Simulation summary

Within PBEsol, rhombohedral germanium in R3̄, rhombohedral (8 GPa) is found to have a density of states within about 0.2 eV of the Fermi energy of 0.122 states/eV per atom and an enthalpy difference with respect to the cubic diamond structure of 0.960 meV/atom.

Within PBEsol, tetragonal Pt₅CoFe₂ in P4/mmm, tetragonal (remark: doubtful) is found to have a density of states within about 0.2 eV of the Fermi energy of 0.771 states/eV per atom.

Ca2CuNiO6 in P4/mmm was studied in RPBE, where its density of states within about 0.2 eV of the Fermi energy equals 0.864 states/eV per atom, its spin polarisation near the Fermi level equals -62.03 % and its largest on-site spin moment equals 0.369 Bohr magnetons.

Within SCAN, orthorhombic Sn₈PdPt in C222, orthorhombic (uniaxial strain ε = +2% along [100]) is found to have a density of states within about 0.2 eV of the Fermi energy of 0.309 states/eV per atom.

hexagonal SnFe₃Mn₃Ge in P6̄m2, hexagonal (10 GPa) was studied in LDA, where its density of states within about 0.2 eV of the Fermi energy equals 0.933 states/eV per atom, its spin polarisation near the Fermi level equals 6.46 % and its largest on-site spin moment equals 1.629 Bohr magnetons.

monoclinic Nb₂Ta₃C₅ in C2/m, monoclinic (-1.2% equibiaxial strain in (010)) was studied in AM05, where its density of states within about 0.2 eV of the Fermi energy equals 0.319 states/eV per atom.

Within r2SCAN, monoclinic Ni₂PtTiSi₄ in Pm, monoclinic (remark: doubtful: the average over energy may be far from the value at the Fermi level itself, and can even change the other way) is found to have a density of states within about 0.2 eV of the Fermi energy of 0.533 states/eV per atom.

Within LDA, cubic MgLa₃ in Pm3̄m, cubic (remark: doubtful) is found to have a density of states within about 0.2 eV of the Fermi energy of 1.160 states/eV per atom.

orthorhombic Ni₃Co₃Fe₂ in Pmmm, orthorhombic (uniaxial strain ε = +2.4% along [100]) was studied in PBE, where its density of states within about 0.2 eV of the Fermi energy equals 0.849 states/eV per atom, its spin polarisation near the Fermi level equals -63.96 %, its largest on-site spin moment equals 2.712 Bohr magnetons, its strain energy Es equals 2.644 meV/atom and its applied uniaxial stress (σ > 0 for tension) equals 3.461 GPa.

rhombohedral PdPt₄ in R3̄m, rhombohedral (+1.6% equibiaxial strain in (0001)) was studied in rev-vdW-DF2, where its density of states within about 0.2 eV of the Fermi energy equals 1.878 states/eV per atom.

monoclinic NiRuGeSi in P2₁/m, monoclinic (ε_biax = +4.5% in the (010) plane, all other strains zero) was studied in PBE, where its density of states within about 0.2 eV of the Fermi energy equals 0.415 states/eV per atom, its strain energy Es equals 64.55 meV/atom and its average in-plane stress (σxx + σyy)/2 (tensile > 0) equals 14.84 GPa.

L12 Nb₃Si (lattice fixed to that of Nb₃Ge) was studied in r2SCAN (remark: doubtful), where its density of states within about 0.2 eV of the Fermi energy equals 0.897 states/eV per atom and its average vF equals 3.050 10⁵ m/s.

Within PBEsol, orthorhombic Pd₂Pt₂Ru₃Mn in Pmmm, orthorhombic (remark: not the ground state) is found to have a density of states within about 0.2 eV of the Fermi energy of 1.201 states/eV per atom, a spin polarisation near the Fermi level of 19.86 % and a largest on-site spin moment of 1.943 Bohr magnetons.

Pt3PdGe2Si2 in Pm was studied in LDA, where its density of states within about 0.2 eV of the Fermi energy equals 0.248 states/eV per atom.

Within SCAN, cubic RuMoV₂ in Fm3̄m, cubic (4.5 GPa) is found to have a density of states within about 0.2 eV of the Fermi energy of 0.392 states/eV per atom.

tetragonal Pb₃IrLa in I4mm, tetragonal was studied in LDA, where its density of states within about 0.2 eV of the Fermi energy equals 0.359 states/eV per atom.

Within PBEsol, tetragonal Al₂RuCo in P4/mmm, tetragonal is found to have a density of states within about 0.2 eV of the Fermi energy of 0.582 states/eV per atom, a modulus of rigidity (Hill average) of 117.7 GPa, a Young's modulus (Voigt–Reuss–Hill average) of 295.9 GPa, a single-crystal elastic constant C11 of 321.3 GPa, a single-crystal elastic constant C12 of 136.3 GPa and a single-crystal elastic constant C13 of 143.4 GPa.

Within r2SCAN, tetragonal silver indium telluride in P4/mmm, tetragonal is found to have a density of states within about 0.2 eV of the Fermi energy of 0.437 states/eV per atom, an average vF of 7.750 10⁵ m/s, a modulus of rigidity (Hill average) of 24.37 GPa, a Young's modulus (Voigt–Reuss–Hill average) of 63.89 GPa, an energy relative to the I4̄2d phase of 141.8 meV/atom and a Hill-averaged Poisson ratio of 0.311.

Within PBE, rock-salt zirconium carbide in Fm3̄m, cubic is found to have a density of states within about 0.2 eV of the Fermi energy of 0.153 states/eV per atom and an average vF of 5.581 10⁵ m/s.

Within r2SCAN, tetragonal In₅RhCe in P4/mmm, tetragonal (-3.6% equibiaxial strain in (001)) is found to have a density of states within about 0.2 eV of the Fermi energy of 0.894 states/eV per atom, a spin polarisation near the Fermi level of 62.42 % and a largest on-site spin moment of 0.872 Bohr magnetons. In the lab, unstrained In5RhCe (P4/mmm) shows an ordered moment of 0.8 μB (for Ce, incommensurate helix, moments in a-b plane).

orthorhombic VTiO₄ in Cmmm, orthorhombic (uniaxial strain ε = -1% along [001]) was studied in PBEsol, where its density of states within about 0.2 eV of the Fermi energy equals 0.442 states/eV per atom, its spin polarisation near the Fermi level equals 95.20 %, its largest on-site spin moment equals 0.729 Bohr magnetons, its strain energy Es equals 1.256 meV/atom and its applied uniaxial stress (σ > 0 for tension) equals -4.026 GPa.

Within r2SCAN, monoclinic In₃Au in C2/m, monoclinic is found to have a density of states within about 0.2 eV of the Fermi energy of 0.382 states/eV per atom.

Within vdW-DF, hexagonal CuAu in P6₃/mmc, hexagonal is found to have a density of states within about 0.2 eV of the Fermi energy of 0.247 states/eV per atom.

Co2GaAl in P4/mmm (+1.6% biaxial strain in the (100) plane) was studied in optB88-vdW, where its density of states within about 0.2 eV of the Fermi energy equals 0.576 states/eV per atom, its average vF equals 2.473 10⁵ m/s, its strain energy Es equals 4.111 meV/atom and its average in-plane stress (σxx + σyy)/2 (tensile > 0) equals 3.676 GPa.

A nanosheet of ReTiS₂Se₂ was studied in PBE, where its density of states within about 0.2 eV of the Fermi energy equals 0.315 states/eV per atom.

Within r2SCAN, hexagonal antiperovskite Ba₃NaN ([0001]–[11̄00] shear strain: +3%) is found to have a density of states within about 0.2 eV of the Fermi energy of 0.676 states/eV per atom, a strain energy Es of 0.087 meV/atom and a tangential stress of 0.033 GPa.

Within revPBE, cubic iron in Fm3̄m, cubic (remark: doubtful) is found to have a density of states within about 0.2 eV of the Fermi energy of 1.610 states/eV per atom and an average vF of 3.757 10⁵ m/s.

Within PBEsol, hexagonal CuPt in P6̄m2, hexagonal (remark: doubtful) is found to have a density of states within about 0.2 eV of the Fermi energy of 0.456 states/eV per atom.

RuNiZnSn in P4mm was studied in PBEsol, where its density of states within about 0.2 eV of the Fermi energy equals 0.415 states/eV per atom and its average vF equals 4.911 10⁵ m/s.

Within LAK, orthorhombic Fe₂Mn in Fmmm, orthorhombic is found to have a density of states within about 0.2 eV of the Fermi energy of 0.724 states/eV per atom, an average vF of 3.999 10⁵ m/s, a spin polarisation near the Fermi level of -55.40 % and a largest on-site spin moment of 3.220 Bohr magnetons.

monoclinic Ga₈SrBa in C2/m, monoclinic (uniaxial strain ε = -2% along [100]) was studied in SCAN, where its density of states within about 0.2 eV of the Fermi energy equals 0.252 states/eV per atom.

C15 Zn₂Mg (ε_biax = -3% in the (001) plane, all other strains zero) was studied in revPBE, where its density of states within about 0.2 eV of the Fermi energy equals 0.221 states/eV per atom.